β-Si3N4 (space group P63/m), B on Si's site, charge -1, atom: N with 1 B at 1.62 Å and 2 Si at 1.72 Å, 1.6 Å from the defect | DFT-r2SCAN | Bader charge of N (ground state) -2.26 e | change in the Bader charge of N (from the perfect crystal) 0.05 e